Computed values

Ir2PtGe4 [C2/m], Mössbauer hyperfine parameters of 193Ir; r²SCAN; Ir Mössbauer shift δ (w.r.t. Ir metal): -0.23 mm/s
La6IrBr10 [P-1], Mössbauer hyperfine parameters of 193Ir; r2SCAN+rVV10; Ir Mössbauer shift δ (w.r.t. Ir metal): 3.63 mm/s
Ni4Rh3Ir2 [C2/m], 193Ir Mössbauer spectrum; r²SCAN; Ir Mössbauer shift δ (w.r.t. Ir metal): 0.79 mm/s
Y2Ir3Ge [R-3m], Mössbauer hyperfine parameters of 193Ir; r²SCAN; Ir Mössbauer shift δ (w.r.t. Ir metal): 0.36 mm/s
YNiIr2Si2 [Imma], Mössbauer hyperfine parameters of 193Ir; r²SCAN; Ir Mössbauer shift δ (w.r.t. Ir metal): -0.19 mm/s
Ta3IrAl2C [Fd-3m], 193Ir Mössbauer spectrum; r²SCAN; Ir Mössbauer shift δ (w.r.t. Ir metal): 0.73 mm/s
Fe6IrPt [P4/mmm], Mössbauer hyperfine parameters of 193Ir; r²SCAN; Ir Mössbauer shift δ (w.r.t. Ir metal): 0.68 mm/s
V2Ru5Ir [Amm2], Mössbauer hyperfine parameters of 193Ir; r²SCAN; Ir Mössbauer shift δ (w.r.t. Ir metal): 1.37 mm/s
Y2IrPtIn4 [Amm2], 193Ir Mössbauer spectrum; r²SCAN; Ir Mössbauer shift δ (w.r.t. Ir metal): -0.01 mm/s
Sc2IrCu [P4/mmm], 193Ir Mössbauer spectrum; r²SCAN; Ir Mössbauer shift δ (w.r.t. Ir metal): 1.41 mm/s
Ca3Ir4Sn4 [I-43m], Mössbauer hyperfine parameters of 193Ir; r²SCAN; Ir Mössbauer shift δ (w.r.t. Ir metal): -0.61 mm/s
Y3IrAg2In3 [P-62m], Mössbauer hyperfine parameters of 193Ir; r²SCAN; Ir Mössbauer shift δ (w.r.t. Ir metal): 0.43 mm/s
LaZrIr2Zn [I-4m2], Mössbauer hyperfine parameters of 193Ir; r²SCAN; Ir Mössbauer shift δ (w.r.t. Ir metal): 2.09 mm/s
Y2NiIrB2N2 [P-4m2], Mössbauer hyperfine parameters of 193Ir; r²SCAN; Ir Mössbauer shift δ (w.r.t. Ir metal): 1.12 mm/s
Mn2Rh3Ir2 [C2/m], Mössbauer hyperfine parameters of 193Ir; r²SCAN; Ir Mössbauer shift δ (w.r.t. Ir metal): 0.66 mm/s
ScIrCl6 [C2], Mössbauer hyperfine parameters of 193Ir; r2SCAN+rVV10; Ir Mössbauer shift δ (w.r.t. Ir metal): -2.00 mm/s